Compound & Symmetry & System & Method & Electron affinity [eV] \\
\hline
MgAl$_{2}$Te$_{4}$(001) slab & I-4 & half a plane of Al termination above 2 Te, from the bulk band edges & HSE06 & 4.04 \\